* YNbO4 (P2/c): GGA-PBEsol lowest optical phonon at the zone centre (negative if imaginary) 143.5 cm⁻¹, mean electronic relative permittivity 4.987, long-wavelength refractive index (mean over directions) 2.233
* Ba2HfS2Se2 (I4/mmm): PET-OMat-S (machine-learned potential) lowest optical phonon at the zone centre (negative if imaginary) 54.34 cm⁻¹